Simulation summary

aluminum nitride AlN, Fe_Al center, charge -1, spin 2, about Cs symmetry, nucleus: Al with 4 N at 1.84 to 1.91 Å, 3.1 Å from the atom with the most spin, mean of 2 alike
functional: hybrid DFT (HSE06)
remark: the isotropic part lacks core polarization
²⁷Al principal hyperfine constant Aii (smallest in magnitude): 2.25 MHz
intermediate-magnitude principal value of the ²⁷Al hyperfine tensor: 2.63 MHz
²⁷Al principal hyperfine constant Aii (largest in magnitude): 4.36 MHz